wurtzite AlN [P6₃mc], Ga_Al-S_N pair, charge 0, spin 1/2, about Cs symmetry, nucleus: Al with 4 N at 1.89 to 1.92 Å, 2.64 Å from the atom with the most spin, mean of 2 alike | r²SCAN on HSE06 geometries (remark: the sign means little, as η is near 1) | ²⁷Al C_Q -1.93 MHz
sapphire (Al₂O₃), Ge_Al-Ge_Al pair, charge -1, spin 1/2, about C1 symmetry, nucleus: Al with 6 O at 1.82 to 1.99 Å, 2.85 Å from the atom with the most spin | r²SCAN on HSE06 geometries (remark: this charge is never the stable one) | ²⁷Al C_Q 3.10 MHz | net spin within the atom's Voronoi cell -0.002 electrons